Simulation summary

| Formula | Symmetry | Case | Functional | Remark | Bulk modulus [GPa] |
|---|---|---|---|---|---|
| CuAu-type In0.5Ga0.5As | - | - | r²SCAN | - | 65 |
| Zr4CrN5 | R-3m | - | MACE-MPA-0 (machine-learned potential) | - | 229 |
| Mg2ZnSe2Te | Cmc21 | - | PET-MAD-S 1.6 (machine-learned potential) | - | 48 |
| CaPdAs | P-6m2 | - | PET-MAD-S 1.6 (machine-learned potential) | - | 62 |
| TaI3Br | C2/m | - | r²SCAN+D3(BJ) | - | 16 |
| ordered Cd0.25Zn0.75Te | P-4m2 | - | MACE-MPA-0 (machine-learned potential) | - | 43 |
| PbH2S2 | P-3m1 | - | LDA | - | 23 |
| Ta2NbGa2 | P4/mbm | - | r²SCAN | - | 193 |
| Ti4Mo | R-3m | - | EAM (force field) | - | 126 |
| skippenite (Bi2Se2Te) | R-3m | - | r²SCAN+D3(BJ) | - | 33 |
| cristobalite-like GeSe2 | I-42d | - | PET-MAD-S 1.6 (machine-learned potential) | - | 21 |
| Mn2Ir4GaAl | P4/mmm | - | MACE-MPA-0 (machine-learned potential) | - | 243 |
| In2Al2P3Sb | Cm | - | HSE06 | - | 70 |
| Hg2CdSeTe2 | P3m1 | - | PET-MAD-S 1.6 (machine-learned potential) | - | 41 |
| LaAuGa2Al4 | P4/mmm | - | r²SCAN | - | 90 |
| Ti3NiTe6 | R-3 | - | r²SCAN | - | 53 |
| YHfSb | P4/nmm | - | r²SCAN | - | 92 |
| FePd2Ni5 | I4/mmm | - | PET-OMat-S (machine-learned potential) | - | 183 |
| TiW2Al2 | P4/mbm | - | PBEsol | - | 192 |
| CeScNi2Bi2 | P-4m2 | - | PET-OMat-S (machine-learned potential) | - | 80 |
| ordered NbW0.8Mo0.2 | P4/mmm | - | PBEsol | - | 246 |
| CaYCo2Si | Imm2 | in the CaYCo2Ga lattice | MACE-MPA-0 (machine-learned potential) | - | 62 |
| Pd5P | C2/m | - | r²SCAN | - | 137 |
| V7Ir | I4/mmm | - | PBEsol | - | 229 |
| Sr2AuP | R3m | - | PET-OMat-S (machine-learned potential) | - | 27 |
| Au4SnSb | P4mm | - | SevenNet-l3i5 (machine-learned potential) | doubtful: it relaxed to a cell whose proportions differ from the given one's by over 8% | 93 |
| Rh2Ga2Sn | P-3m1 | - | HSE06 | - | 150 |
| Ba2Fe2OSe2F2 | I4/mmm | - | CHGNet 0.3.0 (machine-learned potential) | - | 51 |
| AgMg5 | I4/mcm | in the AgCd5 lattice | r²SCAN | - | 46 |
| SrSn2Te3 | P-3m1 | - | PET-OMat-S (machine-learned potential) | - | 36 |
| LaPtGaN | P4/nmm | - | PET-OMat-S (machine-learned potential) | - | 120 |
| MoRuCo4 | F-43m | - | PET-OMat-S (machine-learned potential) | - | 150 |